{"compound": "orthorhombic VW₂MnB₄ (vanadium tungsten manganese boride)", "space_group": "Pmm2, no. 25", "system": "(001)-oriented surface, top layer B, then W and V and, on the other side, top layer B, then W and Mn", "method": "r2SCAN", "average surface energy [J m-2]": 2.64, "tensile surface stress averaged over both faces and all in-plane directions [N/m]": 3.6}